Relaxed structures from a DFT study of Sn on Ir's site at the 1/2⟨110⟩ 60° dislocation in Ir (Fm-3m)

They can include metastable forms and reference structures, such as a clean host or a free molecule. Learned potentials proposed many of the starting structures, and made any amorphous part.

The defect in the dipole's cell (Ir629Sn), relaxed in PBEsol with the first 417 atoms held:
630
Lattice="41.2196 0 -0.6772 1.2199 26.5685 0.7014 0 0 8.1259" pbc="T T T"
Ir 34.02 0.874 -0.262
Ir 29.19 1.041 -0.292
Ir 24.336 1.26 -0.314
Ir 38.848 0.854 -0.192
Ir 35.643 3.057 -0.193
Ir 30.854 3.17 -0.224
Ir 26.027 3.374 -0.24
Ir 32.51 5.323 -0.163
Ir 27.737 5.492 -0.171
Ir 22.82 5.698 -0.175
Ir 40.429 3.069 -0.131
Ir 37.247 5.254 -0.142
Ir 24.94 7.872 -0.109
Ir 20.484 8.04 -0.073
Ir 26.536 10.019 -0.053
Ir 16.011 7.983 0.024
Ir 21.998 10.23 -0.01
Ir 23.564 12.403 0.025
Ir 17.475 10.246 0.074
Ir 19.005 12.484 0.07
Ir 15.953 14.682 0.139
Ir 20.551 14.695 0.09
Ir 22.118 16.889 0.12
Ir 12.946 10.178 0.213
Ir 14.444 12.432 0.158
Ir 11.351 14.57 0.23
Ir 23.715 19.074 0.159
Ir 25.382 21.24 0.206
Ir 11.497 7.925 0.259
Ir 9.859 12.287 0.304
Ir 27.056 23.379 0.269
Ir 28.732 25.497 0.338
Ir 23.893 25.694 0.313
Ir 8.376 9.992 0.387
Ir 5.27 12.09 0.448
Ir 6.76 14.384 0.36
Ir 2.274 7.549 0.544
Ir 6.922 7.704 0.468
Ir 3.773 9.811 0.503
Ir 2.463 0.949 0.604
Ir 3.997 3.19 0.607
Ir 0.762 5.301 0.563
Ir 5.506 5.436 0.586
Ir 7.292 1.122 0.678
Ir 8.803 3.365 0.669
Ir 10.305 5.602 0.677
Ir 12.145 1.304 0.775
Ir 17.028 1.386 0.948
Ir 13.699 3.519 0.879
Ir 21.9 1.357 1.022
Ir 18.641 3.585 1.041
Ir 36.431 0.846 1.119
Ir 31.609 0.943 1.074
Ir 26.766 1.15 1.052
Ir 33.252 3.097 1.143
Ir 28.447 3.265 1.122
Ir 23.597 3.489 1.104
Ir 15.245 5.711 1.092
Ir 38.034 3.048 1.187
Ir 34.88 5.274 1.2
Ir 39.614 5.263 1.228
Ir 30.131 5.398 1.186
Ir 25.317 5.599 1.183
Ir 20.22 5.746 1.175
Ir 27.206 7.746 1.238
Ir 18.258 8.008 1.315
Ir 22.705 7.995 1.259
Ir 24.265 10.141 1.319
Ir 2.131 25.277 1.271
Ir 19.733 10.259 1.379
Ir 21.284 12.469 1.398
Ir 22.851 14.649 1.43
Ir 5.482 23.209 1.39
Ir 6.988 25.452 1.382
Ir 13.752 7.978 1.495
Ir 15.216 10.219 1.49
Ir 16.726 12.467 1.462
Ir 13.652 14.636 1.533
Ir 18.251 14.704 1.465
Ir 24.428 16.827 1.468
Ir 15.171 16.891 1.512
Ir 19.802 16.921 1.481
Ir 12.038 19.034 1.535
Ir 16.707 19.131 1.51
Ir 21.382 19.122 1.511
Ir 8.789 21.141 1.481
Ir 13.537 21.285 1.504
Ir 18.272 21.353 1.531
Ir 10.291 23.387 1.456
Ir 15.081 23.522 1.514
Ir 11.82 25.629 1.454
Ir 12.154 12.372 1.579
Ir 9.054 14.484 1.645
Ir 10.546 16.768 1.584
Ir 7.398 18.868 1.626
Ir 23.007 21.306 1.554
Ir 24.653 23.467 1.613
Ir 19.867 23.557 1.579
Ir 16.652 25.742 1.564
Ir 21.483 25.749 1.647
Ir 9.222 7.81 1.74
Ir 10.664 10.097 1.656
Ir 7.565 12.187 1.735
Ir 5.95 16.577 1.71
Ir 26.309 25.604 1.682
Ir 6.079 9.893 1.807
Ir 0.049 0.886 1.904
Ir 1.602 3.119 1.934
Ir 3.131 5.362 1.928
Ir 4.603 7.618 1.871
Ir 4.875 1.031 1.997
Ir 6.399 3.274 1.99
Ir 7.892 5.521 1.958
Ir 9.719 1.218 2.072
Ir 11.224 3.461 2.081
Ir 14.583 1.353 2.225
Ir 19.468 1.397 2.347
Ir 16.165 3.555 2.34
Ir 12.782 5.647 2.277
Ir 34.02 0.874 2.447
Ir 29.19 1.041 2.416
Ir 24.336 1.26 2.395
Ir 21.138 3.581 2.435
Ir 38.848 0.854 2.517
Ir 35.643 3.057 2.515
Ir 30.854 3.17 2.485
Ir 26.027 3.374 2.469
Ir 32.51 5.323 2.546
Ir 27.737 5.492 2.538
Ir 17.706 5.741 2.507
Ir 22.82 5.698 2.534
Ir 40.429 3.069 2.577
Ir 37.247 5.254 2.567
Ir 24.94 7.872 2.6
Ir 20.484 8.04 2.636
Ir 16.011 7.983 2.732
Ir 26.536 10.019 2.656
Ir 21.998 10.23 2.698
Ir 23.564 12.403 2.733
Ir 4.559 25.355 2.693
Ir 17.475 10.246 2.783
Ir 19.005 12.484 2.778
Ir 15.953 14.682 2.848
Ir 20.551 14.695 2.799
Ir 17.486 16.921 2.847
Ir 22.118 16.889 2.828
Ir 6.395 21.055 2.807
Ir 11.166 21.22 2.848
Ir 7.888 23.301 2.78
Ir 12.688 23.464 2.837
Ir 9.407 25.544 2.772
Ir 12.946 10.178 2.922
Ir 14.444 12.432 2.867
Ir 11.351 14.57 2.938
Ir 12.857 16.839 2.896
Ir 9.711 18.96 2.923
Ir 14.371 19.093 2.871
Ir 19.045 19.142 2.863
Ir 23.715 19.074 2.867
Ir 25.382 21.24 2.915
Ir 15.905 21.333 2.87
Ir 20.639 21.343 2.898
Ir 17.475 23.554 2.904
Ir 14.233 25.7 2.857
Ir 11.497 7.925 2.968
Ir 9.859 12.287 3.013
Ir 8.244 16.68 2.993
Ir 27.056 23.379 2.977
Ir 22.258 23.529 2.953
Ir 28.732 25.497 3.046
Ir 23.893 25.694 3.022
Ir 19.07 25.762 2.969
Ir 8.376 9.992 3.096
Ir 6.76 14.384 3.069
Ir 6.922 7.704 3.177
Ir 3.773 9.811 3.212
Ir 5.27 12.09 3.156
Ir 2.463 0.949 3.312
Ir 3.997 3.19 3.316
Ir 0.762 5.301 3.272
Ir 5.506 5.436 3.295
Ir 2.274 7.549 3.253
Ir 7.292 1.122 3.386
Ir 8.803 3.365 3.377
Ir 10.305 5.602 3.386
Ir 12.145 1.304 3.484
Ir 13.699 3.519 3.587
Ir 17.028 1.386 3.657
Ir 21.9 1.357 3.731
Ir 18.641 3.585 3.749
Ir 36.431 0.846 3.828
Ir 31.609 0.943 3.783
Ir 26.766 1.15 3.761
Ir 28.447 3.265 3.831
Ir 23.597 3.489 3.813
Ir 15.245 5.711 3.801
Ir 38.034 3.048 3.895
Ir 33.252 3.097 3.852
Ir 34.88 5.274 3.908
Ir 39.614 5.263 3.937
Ir 30.131 5.398 3.894
Ir 25.317 5.599 3.892
Ir 20.22 5.746 3.883
Ir 27.206 7.746 3.947
Ir 18.258 8.008 4.023
Ir 22.705 7.995 3.968
Ir 24.265 10.141 4.028
Ir 2.131 25.277 3.98
Ir 19.733 10.259 4.088
Ir 21.284 12.469 4.106
Ir 22.851 14.649 4.139
Ir 5.482 23.209 4.098
Ir 6.988 25.452 4.091
Ir 13.752 7.978 4.203
Ir 15.216 10.219 4.199
Ir 16.726 12.467 4.17
Ir 13.652 14.636 4.241
Ir 18.251 14.704 4.174
Ir 24.428 16.827 4.177
Ir 15.171 16.891 4.221
Ir 19.802 16.921 4.19
Ir 12.038 19.034 4.244
Ir 16.707 19.132 4.218
Ir 21.382 19.122 4.219
Ir 8.789 21.141 4.19
Ir 13.537 21.285 4.213
Ir 18.272 21.353 4.239
Ir 10.291 23.387 4.164
Ir 15.081 23.522 4.222
Ir 11.82 25.629 4.163
Ir 12.154 12.372 4.288
Ir 10.546 16.768 4.292
Ir 7.398 18.868 4.335
Ir 23.007 21.306 4.263
Ir 24.653 23.467 4.322
Ir 19.867 23.557 4.287
Ir 16.652 25.742 4.273
Ir 9.222 7.81 4.449
Ir 10.664 10.097 4.365
Ir 7.565 12.187 4.444
Ir 9.054 14.484 4.353
Ir 5.95 16.577 4.419
Ir 26.309 25.604 4.39
Ir 21.483 25.749 4.355
Ir 6.079 9.893 4.516
Ir 0.049 0.886 4.613
Ir 1.602 3.119 4.642
Ir 3.131 5.362 4.637
Ir 4.603 7.618 4.579
Ir 4.875 1.031 4.705
Ir 6.399 3.274 4.699
Ir 7.892 5.521 4.667
Ir 9.719 1.218 4.78
Ir 11.224 3.461 4.79
Ir 14.583 1.353 4.933
Ir 16.165 3.555 5.048
Ir 12.782 5.647 4.985
Ir 29.19 1.041 5.125
Ir 24.336 1.26 5.103
Ir 19.468 1.397 5.056
Ir 21.138 3.581 5.144
Ir 34.02 0.874 5.156
Ir 38.848 0.854 5.226
Ir 35.643 3.057 5.224
Ir 30.854 3.17 5.194
Ir 26.027 3.374 5.178
Ir 27.737 5.492 5.246
Ir 17.706 5.741 5.216
Ir 22.82 5.698 5.243
Ir 40.429 3.069 5.286
Ir 32.51 5.323 5.254
Ir 37.247 5.254 5.275
Ir 24.94 7.872 5.308
Ir 20.484 8.04 5.344
Ir 16.011 7.983 5.441
Ir 26.536 10.019 5.365
Ir 21.998 10.23 5.407
Ir 23.564 12.403 5.442
Ir 4.559 25.355 5.402
Ir 17.475 10.246 5.492
Ir 19.005 12.484 5.487
Ir 20.551 14.695 5.508
Ir 22.118 16.889 5.537
Ir 6.395 21.055 5.516
Ir 7.888 23.301 5.489
Ir 12.688 23.464 5.546
Ir 9.407 25.544 5.481
Ir 12.946 10.178 5.63
Ir 14.444 12.432 5.576
Ir 11.351 14.57 5.647
Ir 15.953 14.682 5.556
Ir 12.857 16.839 5.605
Ir 17.486 16.921 5.556
Ir 9.711 18.96 5.631
Ir 14.371 19.093 5.58
Ir 19.045 19.142 5.572
Ir 23.715 19.074 5.576
Ir 11.166 21.22 5.557
Ir 25.382 21.24 5.623
Ir 15.905 21.333 5.579
Ir 20.639 21.343 5.607
Ir 17.475 23.554 5.613
Ir 14.233 25.7 5.565
Ir 11.497 7.925 5.676
Ir 9.859 12.287 5.722
Ir 8.244 16.68 5.702
Ir 27.056 23.379 5.686
Ir 22.258 23.529 5.662
Ir 23.893 25.694 5.73
Ir 19.07 25.762 5.678
Ir 8.376 9.992 5.804
Ir 6.76 14.384 5.778
Ir 28.732 25.497 5.755
Ir 6.922 7.704 5.885
Ir 3.773 9.811 5.921
Ir 5.27 12.09 5.865
Ir 2.463 0.949 6.021
Ir 3.997 3.19 6.024
Ir 0.762 5.301 5.981
Ir 5.506 5.436 6.003
Ir 2.274 7.549 5.961
Ir 7.292 1.122 6.095
Ir 8.803 3.365 6.086
Ir 10.305 5.602 6.094
Ir 12.145 1.304 6.192
Ir 13.699 3.519 6.296
Ir 17.028 1.386 6.366
Ir 21.9 1.357 6.439
Ir 36.431 0.846 6.537
Ir 31.609 0.943 6.492
Ir 26.766 1.15 6.47
Ir 28.447 3.265 6.539
Ir 23.597 3.489 6.521
Ir 18.641 3.585 6.458
Ir 15.245 5.711 6.509
Ir 38.034 3.048 6.604
Ir 33.252 3.097 6.561
Ir 34.88 5.274 6.617
Ir 39.614 5.263 6.645
Ir 30.131 5.398 6.603
Ir 25.317 5.599 6.6
Ir 20.22 5.746 6.592
Ir 27.206 7.746 6.655
Ir 18.258 8.008 6.732
Ir 22.705 7.995 6.677
Ir 24.265 10.141 6.737
Ir 2.131 25.277 6.689
Ir 19.733 10.259 6.796
Ir 21.284 12.469 6.815
Ir 22.851 14.649 6.848
Ir 5.482 23.209 6.807
Ir 6.988 25.452 6.799
Ir 13.752 7.978 6.912
Ir 15.216 10.219 6.908
Ir 16.726 12.467 6.879
Ir 18.251 14.704 6.882
Ir 24.428 16.827 6.886
Ir 15.171 16.891 6.929
Ir 19.802 16.921 6.899
Ir 16.707 19.132 6.927
Ir 21.382 19.122 6.928
Ir 8.789 21.141 6.899
Ir 13.537 21.285 6.922
Ir 18.272 21.353 6.948
Ir 10.291 23.387 6.873
Ir 15.081 23.522 6.931
Ir 11.82 25.629 6.871
Ir 12.154 12.372 6.997
Ir 13.652 14.636 6.95
Ir 10.546 16.768 7.001
Ir 7.398 18.868 7.043
Ir 12.038 19.034 6.952
Ir 23.007 21.306 6.971
Ir 24.653 23.467 7.03
Ir 19.867 23.557 6.996
Ir 16.652 25.742 6.982
Ir 10.664 10.097 7.074
Ir 9.054 14.484 7.062
Ir 5.95 16.577 7.128
Ir 26.309 25.604 7.099
Ir 21.483 25.749 7.064
Ir 9.222 7.81 7.158
Ir 6.079 9.893 7.224
Ir 7.565 12.187 7.153
Ir 0.049 0.886 7.322
Ir 3.131 5.362 7.346
Ir 4.603 7.618 7.288
Ir 4.875 1.031 7.414
Ir 1.602 3.119 7.351
Ir 6.399 3.274 7.407
Ir 7.892 5.521 7.376
Ir 9.719 1.218 7.489
Ir 11.224 3.461 7.498
Ir 14.583 1.353 7.642
Ir 12.782 5.647 7.694
Ir 19.468 1.397 7.765
Ir 16.165 3.555 7.757
Ir 21.138 3.581 7.852
Ir 17.706 5.741 7.925
Ir 4.559 25.355 8.11
Ir 6.395 21.055 8.225
Ir 7.888 23.301 8.198
Ir 9.407 25.544 8.19
Ir 12.857 16.839 8.313
Ir 17.486 16.921 8.265
Ir 9.711 18.96 8.34
Ir 14.371 19.093 8.289
Ir 19.045 19.142 8.28
Ir 11.166 21.22 8.266
Ir 15.905 21.333 8.287
Ir 20.639 21.343 8.316
Ir 12.688 23.464 8.254
Ir 17.475 23.554 8.321
Ir 14.233 25.7 8.274
Ir 8.244 16.68 8.411
Ir 22.258 23.529 8.371
Ir 19.07 25.762 8.387
Ir 34.147 7.497 -0.119
Ir 38.823 7.466 -0.116
Ir 29.501 7.64 -0.119
Ir 35.733 9.69 -0.086
Ir 40.367 9.701 -0.112
Ir 31.114 9.81 -0.073
Ir 37.292 11.894 -0.067
Ir 38.818 14.138 -0.057
Ir 40.343 16.38 -0.077
Ir 41.807 18.629 -0.054
Ir 32.684 11.962 -0.035
Ir 28.116 12.18 -0.007
Ir 34.25 14.115 -0.002
Ir 29.705 14.347 0.035
Sn 35.819 16.367 0.025
Ir 25.144 14.57 0.064
Ir 31.279 16.504 0.084
Ir 26.725 16.739 0.108
Ir 32.853 18.638 0.142
Ir 37.324 18.658 0.105
Ir 28.335 18.902 0.159
Ir 35.248 20.895 0.22
Ir 30.179 21.047 0.212
Ir 40.243 20.886 0.268
Ir 36.842 23.031 0.344
Ir 31.898 23.156 0.288
Ir 3.665 16.477 0.446
Ir 38.469 25.219 0.428
Ir 33.594 25.284 0.365
Ir 2.172 14.21 0.514
Ir 41.782 23.076 0.463
Ir 0.672 11.952 0.551
Ir 36.484 7.467 1.237
Ir 41.159 7.495 1.234
Ir 31.817 7.555 1.234
Ir 33.419 9.728 1.277
Ir 38.053 9.674 1.256
Ir 28.817 9.902 1.288
Ir 34.99 11.914 1.309
Ir 39.59 11.913 1.262
Ir 30.398 12.071 1.335
Ir 36.55 14.087 1.342
Ir 41.103 14.16 1.252
Ir 38.1 16.363 1.345
Ir 3.972 20.986 1.342
Ir 25.84 12.298 1.362
Ir 31.981 14.234 1.374
Ir 27.428 14.463 1.405
Ir 33.523 16.41 1.441
Ir 39.556 18.622 1.402
Ir 29.004 16.629 1.452
Ir 35.055 18.648 1.516
Ir 30.608 18.782 1.509
Ir 26.033 19 1.514
Ir 32.65 20.936 1.57
Ir 37.779 20.876 1.598
Ir 27.77 21.152 1.566
Ir 29.472 23.273 1.632
Ir 39.325 23.047 1.741
Ir 34.339 23.06 1.659
Ir 36.028 25.223 1.745
Ir 31.16 25.386 1.704
Ir 4.467 14.287 1.793
Ir 40.912 25.244 1.845
Ir 1.462 9.746 1.894
Ir 2.972 12.011 1.859
Ir 1.391 16.41 1.883
Ir 2.841 18.654 1.853
Ir 1.479 20.937 2.418
Ir 34.147 7.497 2.59
Ir 38.823 7.466 2.594
Ir 29.501 7.64 2.589
Ir 35.733 9.684 2.622
Ir 40.368 9.699 2.596
Ir 31.112 9.807 2.636
Ir 37.297 11.882 2.645
Ir 40.353 16.378 2.631
Ir 32.691 11.979 2.674
Ir 28.116 12.179 2.701
Ir 38.824 14.133 2.653
Ir 34.264 14.159 2.707
Ir 29.704 14.344 2.744
Ir 41.81 18.634 2.656
Ir 3.046 23.115 2.665
Ir 25.144 14.57 2.773
Ir 35.814 16.364 2.759
Ir 31.267 16.509 2.8
Ir 26.724 16.74 2.818
Ir 37.305 18.58 2.791
Ir 32.839 18.643 2.863
Ir 28.332 18.902 2.867
Ir 35.251 20.912 2.942
Ir 30.181 21.047 2.921
Ir 40.24 20.882 2.98
Ir 31.898 23.158 2.997
Ir 5.107 18.754 3.08
Ir 36.849 23.036 3.054
Ir 38.469 25.22 3.136
Ir 33.593 25.286 3.074
Ir 2.174 14.21 3.222
Ir 3.665 16.476 3.155
Ir 41.78 23.074 3.172
Ir 0.672 11.951 3.259
Ir 36.485 7.464 3.946
Ir 41.16 7.496 3.943
Ir 31.818 7.556 3.943
Ir 33.42 9.734 3.984
Ir 38.05 9.685 3.965
Ir 28.817 9.904 3.997
Ir 34.992 11.921 4.014
Ir 39.596 11.912 3.97
Ir 30.399 12.071 4.042
Ir 36.545 14.124 4.037
Ir 41.108 14.153 3.959
Ir 38.085 16.357 4.043
Ir 25.84 12.299 4.071
Ir 31.982 14.237 4.083
Ir 27.427 14.466 4.114
Ir 33.55 16.406 4.126
Ir 39.547 18.617 4.108
Ir 3.972 20.984 4.051
Ir 29.015 16.628 4.162
Ir 35.075 18.603 4.191
Ir 30.602 18.787 4.22
Ir 26.034 19.001 4.223
Ir 32.665 20.943 4.278
Ir 37.769 20.863 4.295
Ir 27.771 21.152 4.274
Ir 29.472 23.273 4.341
Ir 39.321 23.045 4.449
Ir 34.347 23.063 4.367
Ir 31.159 25.386 4.413
Ir 4.466 14.286 4.502
Ir 36.028 25.226 4.454
Ir 1.462 9.747 4.603
Ir 2.973 12.01 4.568
Ir 1.38 16.41 4.595
Ir 2.843 18.651 4.56
Ir 40.909 25.243 4.554
Ir 1.479 20.936 5.126
Ir 34.147 7.497 5.298
Ir 38.822 7.466 5.299
Ir 29.501 7.64 5.297
Ir 35.733 9.685 5.331
Ir 40.368 9.699 5.305
Ir 31.112 9.807 5.343
Ir 37.298 11.878 5.339
Ir 40.357 16.375 5.33
Ir 32.691 11.979 5.384
Ir 28.116 12.18 5.41
Ir 38.829 14.128 5.353
Ir 34.264 14.159 5.421
Ir 35.825 16.354 5.417
Ir 41.805 18.632 5.366
Ir 3.047 23.114 5.374
Ir 29.703 14.344 5.454
Ir 25.144 14.57 5.482
Ir 31.27 16.507 5.5
Ir 26.724 16.739 5.524
Ir 37.302 18.585 5.525
Ir 32.847 18.642 5.556
Ir 28.331 18.902 5.578
Ir 35.242 20.913 5.639
Ir 30.181 21.047 5.63
Ir 40.241 20.884 5.688
Ir 31.898 23.158 5.705
Ir 5.106 18.754 5.789
Ir 36.841 23.036 5.757
Ir 38.465 25.219 5.845
Ir 33.593 25.285 5.783
Ir 2.174 14.21 5.932
Ir 3.665 16.475 5.861
Ir 41.783 23.075 5.88
Ir 0.672 11.951 5.97
Ir 36.484 7.466 6.655
Ir 41.159 7.495 6.651
Ir 31.816 7.554 6.651
Ir 33.419 9.73 6.69
Ir 38.052 9.675 6.676
Ir 28.817 9.902 6.706
Ir 34.991 11.914 6.72
Ir 39.59 11.912 6.681
Ir 30.397 12.071 6.749
Ir 36.557 14.073 6.715
Ir 41.103 14.16 6.67
Ir 38.109 16.352 6.725
Ir 25.84 12.298 6.78
Ir 31.982 14.233 6.792
Ir 27.428 14.463 6.823
Ir 33.528 16.401 6.822
Ir 39.55 18.619 6.816
Ir 3.973 20.985 6.759
Ir 29.004 16.63 6.872
Ir 35.067 18.64 6.893
Ir 30.61 18.782 6.926
Ir 26.033 19.001 6.932
Ir 32.651 20.937 6.986
Ir 37.779 20.886 6.989
Ir 27.771 21.152 6.983
Ir 29.472 23.273 7.049
Ir 34.338 23.06 7.08
Ir 31.16 25.385 7.121
Ir 4.466 14.287 7.211
Ir 39.327 23.05 7.159
Ir 36.027 25.223 7.163
Ir 1.462 9.746 7.311
Ir 2.972 12.011 7.277
Ir 1.39 16.411 7.303
Ir 2.841 18.653 7.268
Ir 40.912 25.245 7.262
Ir 1.48 20.936 7.836
Ir 3.047 23.115 8.082
Ir 5.106 18.754 8.497
